DFT results

According to r²SCAN, Cu3S2 [Cm] has an optical absorption per unit volume of a small spherical particle in water between 400 and 700 nm of 7.2 μm²/μm³ and an optical absorption per unit volume of a small spherical particle in water between 700 and 1350 nm of 25 μm²/μm³.

According to r²SCAN, AgPtLaCa [Amm2] has an optical absorption per unit volume of a small spherical particle in water between 400 and 700 nm of 23 μm²/μm³ and an optical absorption per unit volume of a small spherical particle in water between 700 and 1350 nm of 8.0 μm²/μm³.

According to r²SCAN, Cu3MgBa2As4 [P-4m2] has an optical absorption per unit volume of a small spherical particle in water between 400 and 700 nm of 10 μm²/μm³ and an optical absorption per unit volume of a small spherical particle in water between 700 and 1350 nm of 11 μm²/μm³.

According to r²SCAN, copper indium sulfide [R3m] has an optical absorption per unit volume of a small spherical particle in water between 400 and 700 nm of 6.7 μm²/μm³ and an optical absorption per unit volume of a small spherical particle in water between 700 and 1350 nm of 2.2 μm²/μm³.